Computed values

1. amorphous InGaZnO4 of low density (5.53 g/cm³), O atom (bonded to 3 In and 1 Ga; 3.99 Å from the defect) at interstitial H (charge +1; as a hydroxyl; nearest metals Ga at 2.3 Å, Ga at 2.3 Å, Zn at 2.5 Å, In at 2.9 Å and In at 3.0 Å): LAK on r2SCAN geometries (remark: such values missed their lab check; a learned potential made the glass; includes a lasting rearrangement of the glass) ¹⁷O QCC (C_Q) -1.99 MHz
2. the aqueous equilibrium [MoF(OH)3(H2O)2] ⇌ [MoF(OH)4(H2O)]⁻ + H⁺: r2SCAN-D4/SMD//B3LYP-D4 with no outer waters and a literature proton hydration energy (remark: the same calculation in ωB97M-V/SMD missed its lab check; the method's mean absolute error on like measurements is 4.0 log units) ionisation constant pKa at 25 °C 7.5
3. isolated neutral F–As atom pair, lowest electronic state found, relative to the separated-atom limit: scalar-relativistic r2SCAN (remark: not checked against measurements) two-body interaction energy at 1 Å separation 37.51 eV, two-body interaction energy at 1.1 Å separation 19.00 eV, two-body interaction energy at 1.2 Å separation 8.287 eV, two-body interaction energy at 1.3 Å separation 2.162 eV, two-body interaction energy at 1.4 Å separation -1.265 eV, two-body interaction energy at 1.5 Å separation -3.097 eV
4. rutile TiO2, (111) film at -0.5% biaxial strain, space group C2/m, the ideal rutile cell's axes a ≤ b, single domain at 0 K and fixed strain: LDA (remark: the same calculation in r2SCAN+rVV10 missed its lab check; functionals disagree over twofold along one direction; undoped rutile TiO2 comes out much too soft) mean static relative permittivity 211, out-of-plane static dielectric constant 268, εs along a 176, static κ along the b axis 176, static permittivity parallel to the c axis 281
5. 3C polytype of SiC (F-43m) in which germanium substitutes for 0.926% of the carbon atoms (4.5×10²⁰ dopants per cm³), periodic neutral impurities, r2SCAN lattice of the undoped host, spin-orbit coupling neglected: TASK on r2SCAN geometries (remark: not checked against measurements) no. of free carriers per dopant (host conduction or valence band) 0.00
6. WC-type WC (40-41) twin boundary: RPBE (remark: not checked against measurements; a lower structure may exist) grain boundary energy 3.010 J/m2
7. Si adatom layer on the (111) face of molybdenum, cell cross-section 1.2 nm^2: rev-vdW-DF2 surface work function at 0.8 adsorbates/nm² 4.37 eV, average QTAIM (Bader) charge per adsorbate at 0.8 nm⁻² -0.48 e, surface work function at 5.8 adsorbates/nm² 5.23 eV, average QTAIM (Bader) charge per adsorbate at 5.8 nm⁻² -0.41 e, surface work function at 6.7 adsorbates/nm² 5.22 eV, average QTAIM (Bader) charge per adsorbate at 6.7 nm⁻² -0.35 e
8. beta-silicon nitride [#176], N_Si defect, defect charge of -1: r²SCAN (remark: such values missed their lab check; the frozen core may make Si's shifts 10 to 20% too large) Si 2p BE shift vs. the defect-free crystal in the initial-state approximation (single atom 2.8 Å from the defect centre, 3rd highest in value of 3 environments at this distance) -0.15 eV, initial-state Si 2p core-level binding energy shift relative to the pristine crystal for an atom 2.8 Å from the defect center (2nd highest value among 3 inequivalent site types at that distance) 0.00 eV, initial-state Si 2p core-level binding energy shift relative to pristine bulk, averaged over 2 atoms at 2.8 Å from the defect center (highest value among 3 inequivalent site types at that distance) 0.07 eV, initial-state ΔBE(Si 2p) vs. defect-free crystal (single atom at r = 3.0 Å from defect center) -1.31 eV, initial-state ΔBE(Si 2p) vs. defect-free crystal (single atom at r = 3.1 Å from defect center) -1.35 eV, initial-state ΔBE(Si 2p) vs. defect-free crystal (single atom at r = 3.4 Å from defect center) -1.46 eV
9. [Cd(NH2OH)2(H2O)5]2+ in water, distorted pentagonal bipyramidal, singlet, ligand bound by 1 O on N and 1 amine N, protonated at O on N and amine N; ligand, in any protonation state: hydroxylamine: B3LYP-D4/C-PCM with no outer waters Cd–N(amine) bond length 2.326 Å, bond length from Cd to the ligand's O on N 2.464 Å, length of the shortest Cd–OH₂ bond 2.328 Å, maximum Cd–O distance to coordinated water 2.521 Å
10. Ta 2-atom cluster on α-cristobalite SiO2(101) with 4.9 F per square nanometre, lowest-energy structure found, unreacted with the surface: HSE06+D3(BJ)//r2SCAN+rVV10 (remark: the same calculation in r2SCAN+rVV10 missed its lab check; rests on an intact structure that is metastable against reacting with the surface) −E_form per atom of the adsorbed cluster, relative to isolated adatoms (positive = stable) 2.36 eV, detachment energy of one atom to an isolated adatom 4.73 eV, average energy per atom needed to remove all atoms of the cluster from the surface to vacuum as free atoms 2.75 eV
11. corundum-type gallium oxide, Cu_i defect, Δμi = 0 for all elements, relative to the elemental phases: rev-vdW-DF2 with HSE06 band edges (remark: a lower state may be missing; not checked against measurements) formation energy ΔEf with the Fermi level at the center of the bandgap 2.65 eV, ground-state defect charge for EF − EV = Eg/2 2 e
12. clean tungsten (110) surface, reaction HfCl4 → HfCl3* + Cl* at a full inhibitor layer of butanoic acid (bound by nPrCOOH → C4H7O* + O* + ½ H2; 4.0 per nm²), less one molecule per cell,, simulation cell cross-section 1.48 nm²: optB88-vdW//r2SCAN+rVV10 (remark: not checked against measurements; from a constrained structure, not a true saddle; the inhibitors move aside, over an unknown barrier) ETS relative to the separated reactants -2.25 eV, change in transition-state energy on inhibition, inhibited minus uninhibited, most favourable site on each surface 0.19 eV
13. the aqueous cleavage of the Si-N bond of SiH3-NHSiH3 (a cluster model of hydrogen-rich nitride or polysilazane) by HF2⁻, 3 further explicit waters, etchant at 1 mol/L, associative path: ωB97M-V/C-PCM//B3LYP-D4 (remark: this method missed its lab check; ωB97M-V's Si-N barriers are far below those from measured etch rates) largest free energy barrier at 25 °C measured from the reactants or any preceding minimum 54.4 kJ mol⁻¹, log10 k (Eyring, per bond, k in s⁻¹, 25 °C, 1 M etchant) 3.3
14. Ca dopant on the Ba sublattice at the (100)-plane 180° domain wall in tetragonal BaTiO3, a and b fixed to the SrTiO3 lattice, q = 0, defect site (0, 0, 0) in the paraelectric reference cell, 65 Å² of wall per defect, wall kept planar as it moves: HSE06 on r2SCAN+rVV10 geometries (remark: not checked against measurements; the defect partly reverses its neighbours; may not be converged with the cell's length) barrier to the wall stepping through the defect in the more favourable direction 0.340 eV, energy barrier for the DW to step through the point defect, hard direction of motion 0.524 eV, Ea for domain-wall motion past the defect (overall, easy direction) 0.524 eV, overall migration barrier of the domain wall past the defect in the harder direction 0.524 eV
15. a shorted capacitor of wurtzite AlN (0001) between Ni(111) electrodes, 8 cation planes thick, fcc Ni strained to fit the film, abrupt single-domain model, planes counted from the interface that the polarization points away from: r2SCAN+rVV10 (remark: not checked against measurements) DOS at the Fermi level in cation layer 1 0.0052 per eV per cation, DOS at the Fermi level in cation layer 2 0.00078 per eV per cation, DOS at the Fermi level in cation layer 3 7.6e-05 per eV per cation, DOS at the Fermi level in cation layer 4 1.2e-05 per eV per cation, DOS at the Fermi level in cation layer 5 5e-05 per eV per cation, DOS at the Fermi level in cation layer 6 0.00041 per eV per cation
16. 4H-silicon carbide, Cu_C defect, 2a site, CN = 4 (Si), d_avg = 1.89 Å: r²SCAN (remark: this charge state isn't settled) closest copper–silicon distance, charge state 0 2.11 Å, displacement of Cu from the lattice site in charge state 0 0.01 Å, closest copper–silicon distance, charge state -1 2.06 Å, displacement of Cu from the lattice site in charge state -1 0.27 Å
17. chd adsorbed on Si-terminated C49-TiSi2(021) (axes a < c < b), chd: 1,3-cyclohexadiene: detailed balance with unit sticking on rev-vdW-DF2 (remark: this method missed its lab check on binding energies) log10 of the rate constant for desorption in s⁻¹ at 200 °C 3.9, log10 of the rate constant for desorption in s⁻¹ at 300 °C 6.3, log10 of the rate constant for desorption in s⁻¹ at 400 °C 8.0
18. reaction Co(EtCp)2* → Co(EtCp)* + (EtCp)* on Si-terminated CoSi2(111): harmonic transition-state theory on rev-vdW-DF2 (remark: this method missed its lab check on barriers; the saddle is mainly another motion than the bond's breaking) 200 °C forward rate constant, log10(k/s⁻¹) -7.8, 300 °C forward rate constant, log10(k/s⁻¹) -4.0, 400 °C forward rate constant, log10(k/s⁻¹) -1.4, log10 of the reverse rate coefficient in s⁻¹ per surface site at 300 °C, for unit coverages of the reacting species -16.3, log10 of the reactive sticking probability at 300 °C -8.2
19. an O vacancy in amorphous In-Ga-Zn oxide (In:Ga:Zn = 1:3:6), 154-atom sample no. 7, Fermi level at the conduction band minimum, against ½O2: HISS (remark: a learned potential made the glass; not checked against measurements) defect formation energy at the lowest-energy site, q = +2 3.90 eV, defect formation energy at the lowest-energy site, q = 0 2.71 eV
20. gaseous TiCl2(NEtMe), name: dichloro(ethylmethylamido)titanium: ωB97M-V without VV10//ωB97X-D3(BJ) (remark: not checked against measurements) static isotropic electronic polarizability α_iso 16.7 Å³
21. monoclinic hafnium oxide, Ru_Hf defect, charge 0, spin 1, about C1 symmetry, nucleus: O with 1 Ru at 1.95 Å and 2 Hf at 2.07 to 2.09 Å, 1.95 Å from the atom with the most spin: r2SCAN on HSE06 geometries (remark: in a test radical the isotropic part was over 25% off the all-electron value) a_iso(¹⁷O) -3.90 MHz, ¹⁷O dipolar hyperfine coupling T (A∥ = a_iso + 2T) -4.61 MHz
22. freestanding (010)-oriented monoclinic ZrO2 (P21/c) thin film with a thickness of 6 cation layers, F substituted for O at 2 F per O, 2 O replaced per 27 Å² on each face: r2SCAN+rVV10 (remark: not checked against measurements) ⟨d_bond⟩ in cation layer 1 from the surface (both faces averaged) 2.093 Å, ⟨d_bond⟩ in cation layer 2 from the surface (both faces averaged) 2.143 Å, ⟨d_bond⟩ in cation layer 3 from the surface (both faces averaged) 2.142 Å
23. the Σ5 (210)[001] symmetric tilt grain boundary in rock-salt TiC: LAK + Landauer transport (remark: the same calculation in r2SCAN missed its lab check on pure metals' clean boundaries) resistance–area product (RA) 12.4 fΩ m², electron reflection coefficient R (mean) 80.0 %, Landauer conductance per unit area 0.06444 ×10¹⁵ S/m²
24. step AlCl(ad) + H(ad) → HCl(ad) + Al(ad) on the Cu (111) facet: r2SCAN+rVV10//rev-vdW-DF2 (remark: the same calculation in rev-vdW-DF2 missed its lab check; only an estimate, as no saddle converged; the top lies below the separated reactants or products) activation energy relative to the separately adsorbed reactants 2.27 eV